Computed values

- monoclinic F1 Sc1 Se1 (C2/m, monoclinic): SevenNet-l3i5+D3(BJ) (machine-learned potential) lowest optical phonon frequency at Γ (imaginary shown as negative) 73.98 1/cm
- monoclinic Ag2 Ge1 S3 (Cc, monoclinic): DFT-HSE06 unit-cell edge length a 6.805 Å, unit-cell edge length b 12.41 Å, c-axis lattice parameter 6.655 Å, density 4.715 g/cm3, mean NN distance 2.311 Å, conventional unit cell angle β 105.4 degrees [measured: Ag2 Ge1 S3 (orthorhombic, Cmc21): density = 4.82 g/cm³ (experimental)]
- trigonal La2 N1 (P-3m1, trigonal): DFT-PBEsol bulk modulus B 44 GPa
- rhombohedral Al4 Rh1 (R-3m, rhombohedral): SevenNet-l3i5 (machine-learned potential) lowest optical phonon frequency at Γ (imaginary shown as negative) 40.60 1/cm
- trigonal Bi1 H1 Sr1 Zn1 (P3m1, trigonal): r²SCAN+SOC average volume per atom 22.5 A^3/atom
- monoclinic Ag2 Ge1 Hg1 S3 Te1 (Cm, monoclinic), biaxially strained by +1.5% in the (001) plane: SevenNet-0 (machine-learned potential) lowest optical phonon frequency at Γ (imaginary shown as negative) 22.34 1/cm
- tetragonal Ti2 Zn1 Zr3 (P4/mmm, tetragonal): vdW-DF-cx DOS within ~0.2 eV of E_F 1.327 states/eV per atom
- monoclinic Cd8 S6 Se1 Te1 (Pm, monoclinic), in the Hg8S6TeSe lattice: MACE-MPA-0 (machine-learned potential) lowest optical phonon frequency at Γ (imaginary shown as negative) 37.49 1/cm
- monoclinic Ga2 Pt1 Rh3 (P2/m, monoclinic): DFT-PBEsol average volume per atom 13.8 A^3/atom
- rhombohedral C4 Nb1 Ti3 (R-3m, rhombohedral): DFT-HSE06 E_form -0.96 eV/atom
- orthorhombic Ge1 O1 Sr3 (Imma, orthorhombic): DFT-PBEsol (remark: without LO-TO splitting) ω_max(Γ) 342 1/cm
- orthorhombic As1 B4 P1 Sb2 (Pmm2, orthorhombic), at a pressure of 4 GPa: B3PW91 theoretical minimum direct band gap 1.385 eV
- rhombohedral Ni3C: DFT-HSE06 DOS within ~0.2 eV of E_F 0.367 states/eV per atom
- hexagonal Ag1 Ba2 Li1 Sb2 (P-6m2, hexagonal): PBE0-1/3 average volume per atom 31.6 A^3/atom
- tetragonal Al1 Co1 Cu1 Ru1 (I4/mmm, tetragonal): r²SCAN+rVV10 (remark: doubtful: the cell and its end members may not have kept one structure) ΔE_mix vs. P4/mmm CoRu2Cu and P4/mmm CoAl2Cu -112.6 meV/atom
- Ca2Sb2O7 (P-1): r²SCAN+rVV10 (remark: doubtful) hole effective mass (harmonic mean over directions) 4.123 m_0
- triclinic Ba2 S1 Se7 Sr2 Ti2 (P1, triclinic): MACE-MPA-0 (machine-learned potential) E_form -1.68 eV/atom
- monoclinic Cl2 Pd1 S2 (C2/m, monoclinic): PBEsol+DMFT largest long-lived d-shell local moment in the paramagnetic state 0.024 μB, max. instantaneous d moment 0.969 μB, m*/m_band 1.027
- Cu2ZnSnSeS3 (Cm): DFT-r2SCAN maximum zone-centre vibrational frequency of the computational cell 317.8 1/cm, ΔE_mix vs. P-42m Cu2ZnSnS4 and P-42m Cu2ZnSnSe4 4.901 meV/atom
- InAl3P3Sb (P3m1), on the lattice of InAl3P3As: DFT-HSE06 theoretical minimum direct band gap 1.125 eV
- tetragonal As2 Ga4 N1 Sb1 (I-42m, tetragonal): DD-RSH-CAM+SOC theoretical electronic band gap 0.88 eV
- TiAgAl (P63/mmc): DFT-PBEsol E_form -0.20 eV/atom
- InB4N5 (I-4m2): DFT-r2SCAN E_form -0.69 eV/atom
- tetragonal Al4 Fe1 Ni3 (P4/mmm, tetragonal): EAM (force field) lowest optical phonon frequency at Γ (imaginary shown as negative) 93.89 1/cm